Relaxed structures from a DFT study of Cu on Al's site at the Al core of the 30° Shockley partial in AlAs (F-43m)

They can include metastable forms and reference structures, such as a clean host or a free molecule. Learned potentials proposed many of the starting structures, and made any amorphous part.

The defect in the dipole's cell (Al287As288Cu, charge +1, net moment 1 μB), relaxed in r2SCAN:
576
Lattice="21.4726 -19.6914 0.9582 20.3661 19.6914 -0.876 0 0 16.0645" pbc="T T T"
As 12.511 9.416 -0.369
Al 14.847 10.232 -0.255
Al 28.768 10.24 -0.312
As 17.217 6.144 -0.197
As 24.187 6.135 -0.159
Al 19.541 6.955 -0.163
Al 26.495 6.957 -0.213
As 19.512 9.413 -0.186
As 26.463 9.41 -0.229
Al 21.832 10.227 -0.179
As 14.869 12.698 -0.24
As 21.831 12.685 -0.153
Al 17.202 13.515 -0.166
Al 24.146 13.501 -0.181
As 21.947 2.858 -0.072
Al 17.287 3.689 -0.126
Al 24.254 3.679 -0.089
As 17.262 15.977 -0.088
As 24.167 15.96 -0.111
Al 19.599 16.809 -0.061
Al 15.241 0.419 0.047
As 12.995 -0.458 0.129
As 19.768 -0.412 0.064
As 26.813 -0.405 0.087
Al 22.078 0.403 0.059
Al 29.141 0.446 0.124
As 17.594 -3.683 0.205
Al 19.905 -2.867 0.177
Al 13.016 -2.921 0.281
Al 26.921 -2.863 0.265
As 29.34 -6.959 0.398
As 31.696 -3.599 0.412
Al 10.743 -6.303 0.461
Al 31.664 -6.084 0.491
As 10.778 -3.893 0.467
As 8.401 -7.011 0.59
Al 6.1 -2.9 0.704
Al 34.07 -2.814 0.772
As 6.146 -0.427 0.843
Al 3.906 0.445 0.945
As 34.227 -0.397 1.046
As 41.255 -0.418 1.04
Al 38.949 0.411 1.09
As 4.234 2.887 1.196
Al 6.595 3.685 1.268
Al 34.534 3.797 1.442
As 6.652 6.145 1.373
As 34.605 6.237 1.493
Al 8.998 6.93 1.559
Al 11.343 10.258 1.617
As 11.441 2.82 1.667
As 32.288 2.991 1.67
As 13.707 6.139 1.716
Al 29.958 7.013 1.664
As 29.94 9.458 1.678
As 9.595 -0.612 1.753
Cu 32.289 0.679 1.752
Al 13.764 3.68 1.791
As 27.664 6.155 1.787
Al 16.038 6.957 1.796
Al 23.024 6.951 1.847
As 16.019 9.418 1.766
As 22.991 9.408 1.826
Al 18.347 10.232 1.819
Al 25.305 10.223 1.787
As 18.36 12.693 1.843
As 25.297 12.678 1.811
As 18.46 2.864 1.905
As 25.419 2.858 1.922
Al 20.777 3.68 1.923
Al 27.712 3.698 1.853
As 20.708 6.136 1.854
Al 20.684 13.512 1.863
As 20.734 15.973 1.939
Al 23.055 16.806 1.923
Al 21.074 -15.984 2.149
As 16.311 -0.411 2.11
As 23.269 -0.419 2.07
Al 11.786 0.405 2.056
Al 18.616 0.412 2.071
Al 25.576 0.402 2.052
As 18.758 -16.817 2.177
As 21.143 -13.524 2.235
Al 23.466 -12.707 2.249
As 21.085 -3.686 2.192
Al 16.441 -2.868 2.215
Al 23.402 -2.874 2.203
As 30.285 -0.385 2.176
Al 16.543 -12.665 2.291
As 16.54 -10.214 2.324
As 23.49 -10.246 2.283
Al 18.853 -9.408 2.281
Al 25.817 -9.434 2.331
As 18.827 -6.953 2.269
As 25.812 -6.973 2.308
Al 14.182 -6.16 2.348
Al 21.144 -6.142 2.256
As 14.142 -3.701 2.308
As 28.112 -3.694 2.3
Al 28.139 -6.153 2.381
Al 9.563 -3.013 2.393
Al 30.43 -2.811 2.356
As 30.493 -10.283 2.476
Al 11.894 -9.442 2.458
As 11.881 -6.996 2.492
As 32.833 -6.954 2.525
Al 7.239 -6.204 2.61
Al 35.175 -6.162 2.717
As 7.253 -3.754 2.662
Al 7.497 0.416 2.731
As 35.225 -3.699 2.783
Al 37.573 -2.875 2.88
As 2.831 -0.421 2.96
Al 0.538 0.421 3.007
Al 35.446 0.432 3.015
As 37.751 -0.413 3.072
As 7.818 2.825 3.262
As 35.675 2.882 3.391
Al 33.433 7.008 3.518
Al 10.188 3.59 3.608
Al 31.112 3.824 3.606
As 10.181 6.074 3.596
As 12.511 9.414 3.648
As 31.106 6.256 3.672
Al 12.51 6.938 3.701
Al 28.779 10.248 3.701
As 14.946 2.858 3.84
As 17.212 6.136 3.819
Al 26.5 6.966 3.797
As 19.513 9.412 3.829
As 26.47 9.42 3.786
Al 14.845 10.233 3.763
Al 21.835 10.229 3.836
As 14.865 12.701 3.778
Al 24.161 13.512 3.834
As 21.951 2.859 3.942
As 28.864 2.883 3.863
Al 17.277 3.678 3.894
Al 24.255 3.681 3.92
As 24.192 6.138 3.854
Al 19.537 6.952 3.854
As 21.844 12.691 3.861
Al 17.198 13.514 3.85
As 17.251 15.978 3.926
As 24.215 15.977 3.902
Al 28.963 0.419 4.022
Al 19.584 16.806 3.956
As 19.806 -0.416 4.073
As 26.688 -0.428 4.107
Al 15.087 0.411 4.084
Al 22.106 0.405 4.066
As 22.218 -16.81 4.152
Al 17.611 -15.981 4.197
Al 24.55 -15.983 4.169
As 17.611 -3.691 4.219
As 24.578 -3.698 4.234
Al 19.918 -2.871 4.192
As 12.749 -0.426 4.192
As 17.673 -13.518 4.283
As 24.624 -13.524 4.261
Al 19.988 -12.698 4.251
Al 26.958 -12.713 4.33
As 20.002 -10.238 4.286
Al 15.376 -9.42 4.344
Al 22.323 -9.424 4.287
As 15.355 -6.968 4.34
As 22.306 -6.965 4.273
Al 24.63 -6.157 4.301
Al 17.664 -6.147 4.279
Al 12.958 -2.88 4.301
Al 26.9 -2.88 4.267
As 13.069 -10.244 4.435
As 26.991 -10.248 4.352
As 29.336 -6.961 4.413
As 31.684 -3.627 4.414
Al 29.326 -9.437 4.461
Al 10.688 -6.144 4.485
Al 31.667 -6.112 4.507
As 10.645 -3.654 4.497
As 8.395 -6.991 4.606
Al 6.172 -2.897 4.715
Al 34.042 -2.878 4.779
As 6.43 -0.431 4.809
Al 4.088 0.414 4.93
As 34.305 -0.41 5.067
As 41.191 -0.42 5.064
Al 38.895 0.423 5.104
As 4.264 2.87 5.202
Al 32.183 0.659 5.332
Al 6.613 3.675 5.267
Al 34.583 3.761 5.422
As 6.661 6.139 5.378
As 34.585 6.205 5.51
As 32.255 3.032 5.628
Al 9.003 6.93 5.568
Al 11.346 10.256 5.634
As 11.398 2.79 5.708
As 13.695 6.12 5.736
Al 29.947 7.019 5.691
As 29.937 9.461 5.7
Al 13.742 3.655 5.817
As 27.655 6.159 5.806
Al 16.03 6.945 5.812
As 16.017 9.408 5.779
As 22.99 9.406 5.841
Al 18.346 10.227 5.833
Al 25.303 10.219 5.803
As 25.292 12.673 5.831
As 18.465 2.863 5.918
As 25.408 2.861 5.942
Al 20.78 3.679 5.937
Al 27.697 3.705 5.852
As 20.709 6.135 5.869
Al 23.024 6.95 5.86
As 18.363 12.689 5.854
Al 20.687 13.51 5.874
As 20.741 15.972 5.943
Al 23.061 16.81 5.923
As 16.33 -0.419 6.063
As 23.243 -0.423 6.105
As 30.172 -0.411 6.083
Al 18.628 0.41 6.053
Al 25.538 0.407 6.093
As 18.743 -16.811 6.195
Al 21.065 -15.981 6.167
As 21.079 -3.691 6.216
Al 16.441 -2.874 6.214
Al 23.395 -2.878 6.223
As 21.138 -13.521 6.252
Al 16.532 -12.683 6.305
Al 23.461 -12.699 6.267
As 16.53 -10.229 6.345
As 23.489 -10.24 6.299
Al 18.845 -9.417 6.3
Al 25.818 -9.43 6.349
As 18.821 -6.96 6.291
As 25.814 -6.967 6.325
Al 14.185 -6.166 6.348
Al 21.138 -6.148 6.276
As 14.142 -3.71 6.286
As 28.11 -3.685 6.314
Al 11.66 0.391 6.275
Al 11.893 -9.448 6.441
As 11.882 -7.003 6.439
Al 28.144 -6.152 6.398
Al 30.444 -2.864 6.364
As 30.495 -10.283 6.49
As 32.835 -6.955 6.546
Al 7.234 -6.216 6.637
Al 9.536 -3.01 6.63
Al 35.174 -6.154 6.735
As 7.231 -3.77 6.716
As 35.214 -3.679 6.811
Al 37.572 -2.88 6.899
As 2.859 -0.414 6.903
Al 0.559 0.423 6.971
Al 7.367 0.441 6.952
As 37.716 -0.412 7.101
Al 35.427 0.467 7.163
As 9.541 -0.604 7.253
As 7.78 2.859 7.299
As 35.652 2.907 7.432
Al 33.431 7.014 7.54
Al 10.166 3.608 7.638
As 10.173 6.086 7.614
Al 31.098 3.766 7.687
As 31.117 6.21 7.677
Al 12.508 6.939 7.718
As 12.513 9.414 7.664
Al 28.766 10.24 7.72
As 17.218 6.142 7.834
Al 26.49 6.958 7.82
As 19.513 9.412 7.845
As 26.462 9.411 7.805
Al 14.848 10.231 7.774
As 14.872 12.7 7.786
As 14.969 2.86 7.853
As 28.842 2.893 7.876
Al 17.289 3.688 7.907
Al 24.25 3.68 7.943
As 24.183 6.135 7.874
Al 19.542 6.954 7.869
Al 21.833 10.225 7.852
As 21.833 12.684 7.877
Al 17.207 13.512 7.862
Al 24.146 13.501 7.85
As 17.268 15.976 7.934
As 24.168 15.959 7.92
As 21.944 2.857 7.962
Al 19.604 16.809 7.966
As 19.763 -0.415 8.098
As 26.732 -0.421 8.11
Al 15.243 0.418 8.08
Al 22.071 0.402 8.093
Al 29.01 0.458 8.066
As 22.227 -16.81 8.157
Al 17.61 -15.977 8.219
Al 24.56 -15.984 8.172
As 17.592 -3.687 8.237
As 24.583 -3.694 8.25
Al 19.903 -2.87 8.21
As 12.996 -0.458 8.162
As 17.667 -13.518 8.301
As 24.628 -13.525 8.267
Al 19.986 -12.699 8.269
Al 26.964 -12.722 8.34
As 20.003 -10.24 8.303
Al 22.324 -9.424 8.305
As 22.31 -6.965 8.29
Al 24.634 -6.154 8.319
Al 17.652 -6.145 8.297
Al 13.016 -2.921 8.313
Al 26.905 -2.877 8.291
As 26.994 -10.254 8.366
As 13.048 -10.226 8.45
Al 15.365 -9.418 8.361
As 15.338 -6.963 8.359
As 29.337 -6.961 8.431
As 31.684 -3.615 8.442
Al 29.328 -9.44 8.476
Al 10.743 -6.304 8.493
Al 31.666 -6.109 8.525
As 10.778 -3.894 8.5
As 8.4 -7.011 8.623
Al 6.101 -2.899 8.735
Al 34.045 -2.852 8.827
As 6.148 -0.427 8.872
Al 3.908 0.446 8.972
As 41.252 -0.417 9.06
Al 38.95 0.42 9.102
As 34.233 -0.385 9.161
As 4.236 2.888 9.227
Al 6.596 3.686 9.3
As 6.653 6.146 9.406
Al 34.569 3.777 9.484
As 34.588 6.216 9.53
Al 8.999 6.93 9.591
As 11.441 2.819 9.7
As 32.253 3.042 9.701
As 13.707 6.138 9.748
Al 29.95 7.013 9.698
As 29.939 9.456 9.709
Al 11.346 10.254 9.651
As 9.595 -0.612 9.785
Al 13.765 3.679 9.824
As 27.659 6.154 9.823
Al 16.039 6.955 9.827
As 16.021 9.416 9.794
Al 18.349 10.23 9.849
Al 25.304 10.223 9.821
As 25.296 12.678 9.844
As 18.461 2.863 9.94
Al 27.704 3.701 9.903
As 20.707 6.136 9.888
Al 23.023 6.951 9.882
As 22.99 9.408 9.859
As 18.362 12.692 9.873
Al 20.686 13.511 9.893
As 25.414 2.859 9.959
Al 20.778 3.679 9.959
As 20.737 15.973 9.967
Al 23.057 16.806 9.953
As 16.312 -0.412 10.144
As 23.258 -0.422 10.108
As 30.123 -0.423 10.113
Al 11.786 0.405 10.089
Al 18.617 0.411 10.107
Al 25.556 0.406 10.101
As 18.754 -16.813 10.205
Al 21.075 -15.983 10.177
As 21.082 -3.69 10.226
Al 16.441 -2.869 10.248
Al 23.398 -2.877 10.239
Al 32.271 0.674 10.178
As 21.141 -13.523 10.266
Al 16.536 -12.678 10.325
Al 23.466 -12.706 10.281
As 23.49 -10.245 10.315
Al 18.847 -9.415 10.314
As 18.823 -6.959 10.302
As 25.812 -6.97 10.341
Al 21.14 -6.146 10.29
As 14.141 -3.703 10.341
As 28.102 -3.691 10.336
As 16.532 -10.226 10.357
Al 25.818 -9.433 10.363
Al 14.182 -6.162 10.38
Al 28.141 -6.156 10.417
Al 9.562 -3.012 10.425
Al 30.431 -2.865 10.396
As 30.494 -10.283 10.51
Al 11.894 -9.446 10.491
As 11.88 -7 10.524
As 32.838 -6.956 10.561
Al 7.237 -6.203 10.642
Al 35.183 -6.17 10.747
As 7.252 -3.752 10.695
As 35.239 -3.702 10.816
Al 7.495 0.416 10.762
Al 37.595 -2.891 10.911
As 2.836 -0.421 10.985
Al 0.546 0.424 11.028
As 37.817 -0.432 11.099
Al 35.543 0.415 11.151
As 7.818 2.825 11.294
As 35.681 2.878 11.444
Al 10.188 3.59 11.64
As 10.181 6.073 11.628
Al 33.437 7.008 11.566
Al 31.114 3.843 11.734
As 31.106 6.266 11.702
Al 12.51 6.937 11.734
As 12.512 9.413 11.682
Al 28.777 10.25 11.733
Al 26.5 6.963 11.839
As 26.47 9.419 11.819
Al 14.847 10.227 11.792
As 14.87 12.692 11.806
As 14.945 2.858 11.872
As 28.872 2.877 11.903
Al 17.277 3.678 11.927
As 17.211 6.136 11.852
As 24.192 6.137 11.89
Al 19.537 6.953 11.887
As 19.512 9.413 11.862
Al 21.833 10.23 11.869
As 21.842 12.692 11.894
Al 17.202 13.508 11.883
Al 24.16 13.513 11.866
As 24.212 15.978 11.935
As 21.954 2.859 11.978
Al 24.259 3.68 11.965
As 17.26 15.97 11.961
Al 19.591 16.804 11.987
As 19.809 -0.415 12.11
As 26.698 -0.426 12.14
Al 15.087 0.411 12.117
Al 22.11 0.406 12.111
Al 28.977 0.416 12.125
As 22.219 -16.808 12.18
Al 17.622 -15.978 12.235
Al 24.552 -15.981 12.199
Al 19.918 -2.871 12.227
As 12.749 -0.426 12.225
As 17.672 -13.517 12.318
As 24.625 -13.522 12.292
Al 19.989 -12.698 12.284
As 20.003 -10.238 12.319
Al 22.324 -9.423 12.32
As 22.308 -6.964 12.306
Al 24.632 -6.155 12.337
Al 17.665 -6.147 12.312
As 17.611 -3.691 12.252
As 24.58 -3.696 12.268
Al 12.958 -2.88 12.333
Al 26.902 -2.878 12.317
Al 26.959 -12.71 12.362
As 26.993 -10.245 12.384
Al 15.377 -9.421 12.378
As 15.355 -6.969 12.372
As 29.341 -6.955 12.447
As 13.07 -10.245 12.467
Al 29.329 -9.433 12.494
Al 10.688 -6.143 12.516
Al 31.672 -6.104 12.541
As 10.644 -3.653 12.529
As 31.7 -3.611 12.453
As 8.393 -6.99 12.636
Al 6.17 -2.897 12.748
Al 34.076 -2.878 12.825
As 6.428 -0.431 12.842
Al 4.085 0.415 12.962
As 41.225 -0.424 13.09
Al 38.942 0.425 13.143
As 34.4 -0.434 13.154
Al 32.255 0.675 13.178
As 4.263 2.871 13.234
Al 6.612 3.675 13.299
As 6.661 6.139 13.41
Al 34.591 3.766 13.491
As 34.595 6.211 13.551
Al 9.003 6.931 13.6
As 11.397 2.79 13.741
As 32.281 3.033 13.701
Al 29.948 7.026 13.732
As 29.937 9.467 13.728
Al 11.344 10.26 13.666
Al 13.741 3.655 13.85
As 13.695 6.12 13.769
As 27.662 6.151 13.84
Al 16.03 6.946 13.845
As 16.016 9.409 13.813
Al 25.303 10.22 13.836
Al 27.719 3.693 13.915
As 20.709 6.136 13.902
Al 23.024 6.951 13.895
As 22.99 9.407 13.874
Al 18.345 10.227 13.867
As 18.361 12.689 13.89
As 25.291 12.674 13.864
Al 20.685 13.511 13.908
As 18.465 2.864 13.951
As 25.423 2.859 13.979
Al 20.78 3.68 13.971
As 20.739 15.973 13.98
Al 23.06 16.811 13.958
As 16.33 -0.417 14.096
As 23.269 -0.418 14.144
As 30.258 -0.373 14.118
Al 18.628 0.412 14.088
As 18.752 -16.807 14.229
Al 21.07 -15.978 14.199
As 21.084 -3.687 14.248
Al 16.441 -2.872 14.247
Al 25.575 0.405 14.152
As 21.142 -13.519 14.284
Al 16.538 -12.677 14.344
Al 23.465 -12.696 14.299
As 23.493 -10.236 14.331
Al 18.849 -9.413 14.333
As 18.824 -6.957 14.324
Al 21.142 -6.145 14.309
As 14.143 -3.708 14.318
As 28.127 -3.672 14.35
Al 23.401 -2.874 14.26
Al 11.658 0.391 14.307
As 16.535 -10.224 14.379
Al 25.822 -9.425 14.382
As 25.821 -6.961 14.357
Al 14.186 -6.164 14.38
Al 28.15 -6.14 14.433
Al 30.462 -2.828 14.408
As 30.495 -10.283 14.523
Al 11.893 -9.444 14.474
As 11.883 -7 14.47
As 32.834 -6.951 14.58
Al 7.233 -6.215 14.67
As 7.23 -3.769 14.748
Al 9.535 -3.009 14.662
Al 35.179 -6.167 14.764
As 35.233 -3.707 14.842
Al 37.58 -2.88 14.933
As 2.862 -0.414 14.94
Al 0.563 0.422 15.013
Al 7.364 0.44 14.985
As 37.785 -0.419 15.124
Al 35.498 0.44 15.248
As 9.539 -0.603 15.286
As 7.779 2.859 15.331
As 35.672 2.899 15.48
As 10.172 6.086 15.646
Al 33.432 7.027 15.579
Al 10.165 3.608 15.67
As 31.122 6.224 15.704
Al 12.507 6.941 15.75
Al 31.146 3.777 15.785
As 14.968 2.861 15.885
As 28.882 2.884 15.92
As 22.227 -16.81 16.191
Al 24.56 -15.984 16.205
Al 17.611 -15.975 16.258
As 17.678 -13.514 16.336
As 24.628 -13.525 16.3
Al 19.992 -12.695 16.301
As 20.009 -10.235 16.335
Al 22.328 -9.42 16.337
As 22.316 -6.96 16.321
Al 17.655 -6.141 16.329
As 24.596 -3.686 16.281
Al 26.964 -12.72 16.372
As 26.995 -10.253 16.398
Al 15.368 -9.411 16.394
As 15.341 -6.956 16.39
Al 24.64 -6.146 16.351
As 13.052 -10.214 16.481
Al 29.328 -9.436 16.508
